Computed values

[r2SCAN+rVV10//rev-vdW-DF2] CH₃OH* on dmpd-precovered Ru(0001) (1.3 dmpd/nm²), 1.59 nm² cell, dmpd: 2,4-dimethylpentadienyl (remark: the same calculation in rev-vdW-DF2 missed its lab check on clean surfaces): adsorption energy, with more negative values meaning stronger binding = -0.80 eV
[r2SCAN+rVV10//rev-vdW-DF2] reaction SiCH3* + H* → CH4* + Si* on Si/Ti-terminated C54-TiSi2(131) (axes a < b < c) (remark: the same calculation in rev-vdW-DF2 missed its lab check): activation barrier with respect to the separately adsorbed reactants = 2.30 eV
[LAK on r2SCAN geometries] amorphous In-Ga-Zn-O (In:Ga:Zn = 1:4:1), O atom (bonded to 1 In and 3 Ga; 3.20 Å from the defect) at interstitial H (charge -1; as a hydroxyl; nearest metals Ga at 2.4 Å, Ga at 2.7 Å, In at 2.8 Å, In at 3.0 Å and Ga at 3.1 Å) (remark: such values missed their lab check; a learned potential made the glass; metals trap two of the electrons, and in HSE06 such forms are almost never as stable as charge +1): NQCC C_Q for ¹⁷O = 2.55 MHz
[GGA-PBEsol] vacancy-compensated Be-doped ZrO₂ in the antipolar Pbca structure, 3.12% Be on cation sites, 1.56% V_O on O sites, clamped to the polar phase's (001) plane at -2% biaxial strain, in its own lowest orientation, one quasi-random Zr31BeO63 cell (remark: not checked against measurements): energy difference from the polar Pca2_1 film, E − E_film(Pca2_1) = -40.4 meV per formula unit
[LAK ΔSCF on r2SCAN geometries] amorphous In-Ga oxide (In:Ga = 2:1), In atom (with a share of the trapped electrons; neighbours O at 2.09, 2.14, 2.22 and 2.40 Å; nearest metal In at 2.76 Å; 2.55 Å from the defect) at interstitial H (charge -1; as a hydroxyl; nearest metals Ga at 2.5 Å, In at 2.5 Å, In at 2.9 Å, In at 2.9 Å and Ga at 2.9 Å) (remark: not checked against measurements; a learned potential made the glass; metals trap two of the electrons, and in HSE06 such forms are almost never as stable as charge +1; includes a lasting rearrangement of the glass; without the cell's charged background, about 0.2 eV higher per unit of positive charge): In 3d BE shift vs. mean In BE of the defect-free film = -0.10 eV
[r2SCAN+rVV10] an antiparallel bilayer of GaSe-type InTe with its upper layer shifted 5/6 of the cell's long diagonal from AbbA AccA stacking, sites lettered from the bottom, anions in capitals, AbbA BaaB is at 1/3 (remark: not checked against measurements): stacking energy relative to AbbA BaaB = 63.48 meV per unit cell, interlayer distance between facing atomic planes = 3.895 Å
[r²SCAN] ordered Hf₀.₅Zr₀.₅O₂ in Pc, aluminum-for-hafnium substitution, net spin 1 μB at charge 0 and 0 μB at charge -1 (remark: the same atoms are lower as another defect; such energies were too low in their lab check): vertical emission energy for radiative electron capture at charge state 0 = 2.78 eV
[r2SCAN+rVV10] clean Ge(001)-2×1, neutral S atom on Ge's site, 1.28 nm² cell (remark: includes a rearrangement of the surface): average S bond length to host neighbours, layer 4 (under a dimer row) = 2.41 Å
[rev-vdW-DF2//r2SCAN+rVV10] WCl₅/fluorinated β-Ga₂O₃(010) (F_t 2.9 nm⁻², F_br 8.7 nm⁻²), coverage 0.73 per nm², reacted: split into WCl4 (on F and Ga) and Cl (on Ga), 1 W-Cl bond opened (remark: not checked against measurements; the surface is metastable, as it has a lower form; other products may be lower): ΔE_ads, reactive, from the gas phase (exothermic < 0) = -2.09 eV
[ωB97M-V/SMD//B3LYP-D4] the second transition state in the aqueous cleavage of the Si-O bond of SiF-O at a bridgehead of the cage Si(OSiH2O)3SiH (a cluster model of SiO2) by HF2⁻, 3 further explicit waters, etchant at 1 mol/L, associative path; at this point: Si-O breaks and H transfer: Si–O(leaving group) Wiberg bond index = 0.23, IAO-derived charge of the silicon center = 2.01 e, IAO atomic charge on the departing O atom = -0.89 e
[r2SCAN+rVV10] single Ta adatom on bare CoSi2(111), ending in a Si-Co-Si trilayer, unreacted with the surface (remark: this method missed its lab check): energy required to remove the adatom from the surface to vacuum as a free atom = 8.66 eV
[HSE] cuprite (Cu₂O), pair made of a nitrogen-for-oxygen substitution and a nitrogen-for-oxygen substitution, in its lowest form at each charge (remark: the spin is unsure; the supercell may bias an open shell's anisotropy; not checked against measurements): lowest principal value of the elastic dipole tensor for q = +1, E_F = E_VBM (positive = expansive) = -4.1 eV, elastic dipole P_mid (intermediate eigenvalue, positive for outward expansion of the crystal), charge +1, E_F = VBM = -2.4 eV, largest principal value of the elastic dipole tensor in charge state +1 with the Fermi level at the VBM (positive for lattice expansion) = -0.3 eV
[optB88-vdW//rev-vdW-DF2] reaction W(CH3)6* → W(CH3)5* + CH3* on Si-terminated tetragonal WSi2(112) precovered with 4.8 CH3 per nm², 1.24 nm² cell (remark: the same calculation in rev-vdW-DF2 missed its lab check on clean surfaces' barriers; the layer rearranges into a higher form than its reference, and a lower one may exist): transition-state energy relative to the adsorbed reactant = 1.07 eV, transition-state energy relative to the gas-phase reactant = 0.57 eV, ΔΔE_TS (covered − clean, each vs. gas phase) = 1.13 eV
[r2SCAN+rVV10] one He atom + pristine 1L-MoTe₂ (1H phase, no substrate), at the transition state for passing through: distance from the centre plane of the sheet = 0.93 Å, Bader effective charge of He = -0.14 e, d_min(guest He–sheet Mo) = 2.30 Å, d_min(guest He–sheet Te) = 2.40 Å, hole widening, mean in-plane move of the nearest Mo atoms away from the penetrating species = 0.14 Å, hole widening, mean in-plane move of the nearest Te atoms away from the penetrating species = 0.20 Å
[r2SCAN ΔSCF on r2SCAN+rVV10 geometries] bare β-Si₃N₄ (0001) surface, surface N atom (bonded to 2 Si, and to Ga of the adsorbate; 0.2 Å below the adsorbate-free surface's top heavy atom) beside intact adsorbed GaEt3, coverage 0.67 per nm² (remark: its lab check passed, but had no case like this; the surface is metastable, as it has a lower form; partly dissociated, with a bond stretched by over 18%; at best metastable, as a reacted form is lower): N 1s BE (vs. E_vac of the adsorbate-free surface, one-point calibration to experiment) = 402.96 eV, N 1s chemical shift referenced to the substrate's own N 1s line = 0.33 eV, N 1s XPS shift due to initial-state effects, measured from the substrate's own peak = 0.49 eV, final-state contribution to the N 1s core-level shift relative to the substrate peak = -0.16 eV
[optB86b-vdW on r2SCAN geometries] Ru2Al3 in I4/mmm, Pt migration by the vacancy mechanism, on Ru's site, paired with a vacancy of Ru (remark: not checked against measurements; an upper bound; activation energies built on it missed their lab check): activation energy for migration within the (001) plane = 3.25 eV, upper bound on the 3D migration barrier = 6.57 eV, maximum saddle-point energy of the dopant-moving jumps, with the lowest dopant–vacancy pair as zero = 2.92 eV
[r²SCAN] extra W atom in organosilicate glass (SiCOH) with one methyl group to three Si, charge +2, Fermi level at mid-gap, mean over cells' lowest sites (remark: not checked against measurements; the glass is a bond-switching model): solution energy relative to bulk W = 7.24 eV, insertion energy relative to an isolated W atom = -0.69 eV
[ωB97M-V/C-PCM//B3LYP-D4] process HF + SiF(OH)₂(GeH₃) → SiF₂(OH)₂ + GeH₄ in the aqueous phase, undissociated molecules at 1 mol/L in pure water, no explicit solvent (remark: checked against only a few measurements): ΔG of reaction (25 °C) = -141.4 kJ/mol
[HSE06 on r2SCAN geometries] amorphous In-Ga-Zn oxide (In:Ga:Zn = 1:3:2), O atom (bonded to 2 In and 1 Ga; 3.01 Å from the defect) at an O vacancy (charge +2; the missing O was bonded to 2 Ga and 1 Zn; nearest metals Ga at 1.9 Å, Zn at 2.1 Å, Ga at 2.6 Å, Ga at 3.2 Å and Zn at 3.3 Å) (remark: such values missed their lab check; a learned potential made the glass): NQCC C_Q for ¹⁷O = 4.17 MHz
[LC-ωPBE-D3(BJ)/SMD//B3LYP-D4 with no outer waters and a literature proton hydration energy] acid dissociation [Pt(HSO₄)(H₂O)₃]⁺ ⇌ [Pt(SO₄)(H₂O)₃] + H⁺ in water, ligand, in any protonation state: sulfate (remark: the same calculation in ωB97M-V/SMD missed its lab check; the method's mean absolute error on like measurements is 4.1 log units): acid dissociation constant (pKa) at 25 °C = -5.8
[rev-vdW-DF2] reaction Rh(EtCp)(CO)2* → Rh(EtCp)(CO)* + CO* on Rh(111) precovered with 10.2 H per nm², 1.57 nm² cell (remark: this method missed its lab check on clean surfaces' barriers): transition-state energy relative to the adsorbed reactant = 0.02 eV, transition-state energy relative to the gas-phase reactant = -3.09 eV, ΔΔE_TS (covered − clean, each vs. gas phase) = 0.24 eV
[HSE] ZnGaInO₄ in P2/m, pair made of a gallium-on-zinc antisite defect and a zinc-on-gallium antisite defect, with its cations ordered, net spin 1 μB at charge +1 and 0 μB at charge 0, in a metastable form at charge +1: ΔQ (+1/0) = 2.81 amu^½ Å, peak atomic displacement for the +1/0 charge-state pair = 0.15 Å
[GGA-PBEsol] single Ir adatom at a type-A step edge (square microfacet) of Hf(0001): energy at the lower step edge relative to the terrace = -0.858 eV
[DD-RSH-CAM] 2H-MoSe₂ in P6₃/mmc, iron-for-molybdenum substitution: nearest-neighbour distance d_NN of Fe (neighbour: Se), charge -4 = 2.51 Å, Δr(Fe) from the lattice site, q = -4 = 0.03 Å